First-principles data

1. β-Si3N4 (P63/m), Ti on Si's site, net spin 1 μB at charge -1 and 2 μB at charge -2: HISS (remark: such values missed their lab check) emission width at 0 K (hole capture at charge -2) 0.56 eV
2. monoclinic HfO2 (P21/c), interstitial B, net spin 1 μB at charge +2 and 0 μB at charge +1, in a metastable form at charge +1: HISS (remark: one charge is never the lowest (negative U); the host also self-traps holes; such values missed their lab check) emission width at 0 K (hole capture at charge +1) 0.63 eV
3. alpha-Al2O3 (R-3c, no. 167), substitutional Sb on the Al site, net magnetization 0 μB (q = +2), 1 μB (q = +1): DD-r2SCAN (remark: one charge is never the lowest (negative U); such values missed their lab check) emission width at 0 K (electron capture at charge +2) 0.85 eV, emission width at 0 K (hole capture at charge +1) 0.80 eV
4. C (Fd-3m), Hg on C's site, net spin 3 μB at charge +1 and 2 μB at charge 0: r2SCAN (remark: the spin is unsure; such values missed their lab check) emission width at 0 K (hole capture at charge 0) 0.19 eV
5. c-Si, substitutional Pt dopant paired with Na in an interstitial position, net magnetization 0 μB (q = +1), 1 μB (q = 0): HISS (remark: the spin is unsure; such values missed their lab check) emission width at 0 K (electron capture at charge +1) 0.11 eV
6. alpha-GaN, substitutional Au on the Ga site, net magnetization 3 μB (q = +1), 2 μB (q = 0): HISS (remark: such values missed their lab check) emission width at 0 K (electron capture at charge +1) 0.31 eV, emission width at 0 K (hole capture at charge 0) 0.33 eV
7. 4H-SiC (P6_3mc, no. 186), Fe in an interstitial position, total magnetic moment 3 μB for q = +1 and 2 μB for q = 0, metastable configuration at q = +1: HSE06 (remark: such values missed their lab check) emission width at 0 K (electron capture at charge +1) 0.38 eV, emission width at 0 K (hole capture at charge 0) 0.39 eV
8. beta-Ga2O3 (C2/m), W on Ga's site, on the Ga site with 6 O neighbours at a mean 2.00 Å, net spin 1 μB at charge +2 and 2 μB at charge +1: HSE06 (remark: the host also self-traps holes; such values missed their lab check) emission width at 0 K (hole capture at charge +1) 0.55 eV
9. α-Ge, N-vacancy complex, net magnetization 0 μB (q = -1), 1 μB (q = -2): HSE06 (remark: the spin is unsure; depends on the cell's size; such values missed their lab check) emission width at 0 K (electron capture at charge -1) 0.08 eV, emission width at 0 K (hole capture at charge -2) 0.05 eV
10. monoclinic ZrO2, F in an interstitial position, total magnetic moment 1 μB for q = 0 and 0 μB for q = -1, metastable configuration at q = -1: HSE06 (remark: such values missed their lab check) emission width at 0 K (electron capture at charge 0) 0.66 eV
11. alpha-quartz SiO2, substitutional Os on the Si site, total magnetic moment 0 μB for q = 0 and 1 μB for q = -1, metastable configuration at q = -1: r2SCAN (remark: the spin is unsure; a lower electronic state was found; such values missed their lab check) emission width at 0 K (hole capture at charge -1) 0.62 eV
12. monoclinic indium gallium zinc oxide InGaZnO4 (P2/m, no. 10), substitutional Os on the Ga site, ordered cations, spin moment of 2 μB in the +3 charge state and 1 μB in the +2 charge state: DD-r2SCAN (remark: such values missed their lab check) emission width at 0 K (hole capture at charge +2) 0.47 eV
13. 2H-AlN, substitutional Hg on the Al site, net magnetization 2 μB (q = +1), 1 μB (q = 0): HISS (remark: such values missed their lab check) emission width at 0 K (electron capture at charge +1) 0.45 eV